| crystal | system | method | remark | ΔBE(Ga 2p) relative to the Ga mean in the defect-free film [eV] |
|---|---|---|---|---|
| a-InGaZnO$_4$ obtained at a quenching rate of 3 K ps⁻¹ | Ga atom (neighbours O at 1.86, 1.86 and 1.87 Å; H at 1.54 Å; nearest metal Zn at 2.85 Å; 1.54 Å from the defect) at an O vacancy holding one H (charge -1; as H on metal; the missing O was bonded to 2 Ga and 1 Zn; nearest metals Ga at 1.6 Å, Zn at 1.7 Å, Ga at 2.1 Å, Ga at 3.1 Å and Zn at 3.5 Å) | HSE06 ΔSCF on r2SCAN geometries | not checked against measurements; a learned potential made the glass; it may ionize in a larger cell; metals trap two of the electrons, and in HSE06 such forms are almost never as stable as charge +1; without the cell's charged background, about 0.2 eV higher per unit of positive charge | -0.30 |